First-principles data

Compound & Symmetry & Functional & Remark & Energy of mixing from SrPbCl4 and SrPbBr4 in the P4/mmm structure [meV/atom] \\
\hline
SrPbBrCl₃ & Pmm2 & GGA-PBEsol & doubtful: the cell and its end members may not have kept one structure & 8.835 \\